| compound | theory | remark | result |
|---|---|---|---|
| SiHCl3 adsorbed on Si-terminated t-MoSi2(112) | rev-vdW-DF2 | - | change in zero-point energy upon adsorption 0.02 eV; total net Bader charge summed over the adsorbate atoms -0.04 e; work function change upon adsorption at one adsorbate per 1.24 nm² -0.30 eV; highest-frequency harmonic mode of the adsorbate 2235 cm⁻¹ |
| adsorbed cyclo[CH(SiI3)CHCHCHCH] on the Si-terminated NbSi2(10-12) surface | rev-vdW-DF2 | - | change in zero-point energy upon adsorption 0.01 eV; total net Bader charge summed over the adsorbate atoms -1.34 e; work function change upon adsorption at one adsorbate per 1.53 nm² -0.60 eV; highest-frequency harmonic mode of the adsorbate 3116 cm⁻¹ |
| CoCl2 adsorbed on Si-terminated CoSi2(111) | rev-vdW-DF2 | - | change in zero-point energy upon adsorption 0.03 eV; total net Bader charge summed over the adsorbate atoms -1.14 e; work function change upon adsorption at one adsorbate per 1.12 nm² 0.08 eV; highest-frequency harmonic mode of the adsorbate 293 cm⁻¹ |
| SiCl2 on the (110) surface of molybdenum | rev-vdW-DF2 | - | change in zero-point energy upon adsorption 0.03 eV; total net Bader charge summed over the adsorbate atoms -0.69 e; work function change upon adsorption at one adsorbate per 1.12 nm² -0.06 eV; highest-frequency harmonic mode of the adsorbate 381 cm⁻¹ |
| Al(C2H5)2I adsorbed on Al-terminated γ-TiAl(110) | rev-vdW-DF2 | some starts fell apart, so it may be short-lived | change in zero-point energy upon adsorption -0.01 eV; total net Bader charge summed over the adsorbate atoms -0.97 e; work function change upon adsorption at one adsorbate per 1.37 nm² 0.07 eV; highest-frequency harmonic mode of the adsorbate 3016 cm⁻¹ |
| BH2OC(CF3)(CHC(CF3)(O)) surface species on Ru(0001) | rev-vdW-DF2 | - | change in zero-point energy upon adsorption -0.16 eV; total net Bader charge summed over the adsorbate atoms -1.19 e; work function change upon adsorption at one adsorbate per 1.59 nm² 0.18 eV; highest-frequency harmonic mode of the adsorbate 3031 cm⁻¹ |